Calculated properties

According to LDA, Sb4N3F3 (C2/m) (at 12 GPa) has a calculated band gap of 0.00 eV. At the GGA-PBE level, titanium dioxide-II (+1.5% biaxial strain in the (010) plane) shows a static permittivity of 131.6. Experiment gives unstrained TiO2 (rutile, P42/mnm) a static permittivity of 173 (single crystal, along the principal crystal axis). At the LDA level, ZnO (zinc oxide) (+3% uniaxial strain along [0001], other dimensions held) shows a calculated band gap of 0.91 eV. As measured, unstrained ZnO (adamantine, P63mc) has a band gap of 3.3 eV (300 K). At the PW91 level, In₂AlP₂Sb (I4̄m2, No. 119) (remark: doubtful: the gap is so narrow that the bands may be inverted) shows a hole mass (harmonic mean over directions) of 0.090 m_e. According to r²SCAN, TiNb₂TaC₄ (P2/m, No. 10) (+1.2% uniaxial strain along [010]) has a calculated band gap of 0.00 eV. At the PBE0 level, Ge₅Si₃ (P3m1, No. 156) (-0.8% uniaxial strain along [1-100]) (remark: doubtful: the step to a band edge, which was taken from another method's bands, may not hold here) shows a calculated band gap of 1.53 eV. At the HSE03 level, YGa₂InN₄ (I4̄m2, No. 119) shows a calculated smallest direct gap of 1.242 eV. At the PBE+D3(BJ) level, SnGeSe₄ (P2/m, No. 10) (-1.5% biaxial strain in the (100) plane) shows a lattice constant a of 6.035 Å, a lattice constant b of 3.667 Å, a lattice constant c of 6.370 Å, a density of 5.976 g/cm³, a mean distance to the nearest neighbour of 2.604 Å and a shortest distance from Ge to its first shell of neighbours of 2.588 Å. At the PET-OMat-S+D3(BJ) (machine-learned potential) level, Sn₃Ge₃N₈ (R3, No. 146) shows a shear modulus (Hill average) of 52.70 GPa, a Young's modulus (Hill average) of 137.9 GPa, an elastic constant C11 of 201.2 GPa, an elastic constant C12 of 74.02 GPa, an elastic constant C13 of 67.92 GPa and an elastic constant C33 of 265.4 GPa. According to GGA-PBE, stannite Cu₂HgSnSe₄ (+0.75% shear strain between [001] and [110]) has an energy relative to the unstrained cell of 0.132 meV/atom and a shear stress of 0.213 GPa. At the PBEsol+D3+SOC level, a nanosheet of InSbTe₃ (-0.75% biaxial strain in its plane) (remark: doubtful) shows an ionization potential of 4.67 eV. According to GGA-PBE, CuCo₇ (P4/mmm, No. 123) (-1.5% biaxial strain in the (001) plane) has a lattice constant a of 2.454 Å, a lattice constant c of 14.45 Å, a density of 9.082 g/cm³, a mean distance to the nearest neighbour of 2.454 Å, a shortest distance from Co to its first shell of neighbours of 2.454 Å and a longest distance from Co to its first shell of neighbours of 2.574 Å. At the PBE0 level, GaB₂N₂P (P3m1, No. 156) shows a calculated band gap of 2.27 eV. At the HSE level, BaSrTi₂O₆ (BST50) (P4/mmm, No. 123) (-2.4% uniaxial strain along [100]) shows a calculated band gap of 3.17 eV. In the lab, Ba0.5Sr0.5TiO3 (alloy, Pm-3m) shows an optical gap of 3.96 eV (film). At the GGA-PBEsol level, Nd₂O₂Se (neodymium oxyselenide) (P3̄m1, No. 164) (+2% biaxial strain in the (0001) plane) (remark: doubtful) shows a calculated band gap of 0.00 eV. At the GGA-PBEsol level, InAlO₃ (Cm, No. 8) shows a mean electron mass of 0.26 electron masses. According to GGA-PBEsol, a nanosheet of BaSb₂Te₄ has an electron affinity of 4.56 eV. According to EAM (force field), PtNiCu₂ (C2/m, No. 12) has a lowest optical phonon at the zone centre (negative if imaginary) of 97.18 cm⁻¹. At the LDA level, AgLi₂CuS₂ (P6̄m2, No. 187) shows a volume of 15.1 Å³ per atom. At the PET-OMat-S (machine-learned potential) level, WIrO₄ (Cmmm, No. 65) (remark: doubtful: it relaxed to a cell whose proportions differ from the given one's by over 8%) shows a volume of 11.5 Å³ per atom. According to PW91, YAgTi₂O₆ (Pmn2₁, No. 31) has an energy of formation of -2.82 eV per atom. At the MACE-MPA-0 (machine-learned potential) level, Ti3CoPd2Ge3 (Amm2) shows a lowest optical phonon at the zone centre (negative if imaginary) of 79.83 cm⁻¹. At the GGA-PBE level, Sc₂CuSiN₄ (P6̄m2, No. 187) shows a density of states within about 0.2 eV of the Fermi level of 0.481 states/eV per atom. According to r²SCAN, chalcopyrite zinc germanium phosphide (I4̄2d, No. 122) (-3% biaxial strain in the (001) plane, other dimensions held) has a hole mass (harmonic mean over directions) of 0.222 m_e, an energy relative to the unstrained cell of 24.33 meV/atom and a mean in-plane stress, positive in tension of -6.830 GPa. As measured, unstrained ZnGeP2 (I-42d) has a hole mass of 0.5 m_e (260 to 430 K, transport).